Simulation summary

Compound; Functional; Remark; Segregation energy referenced to the solute's lowest-energy site in bulk W (negative values favor segregation) [eV]
O diffusion along the Σ19 (116)[1-10] symmetric tilt grain boundary in bcc W; RPBE; the same calculation in r2SCAN missed its lab check; -3.33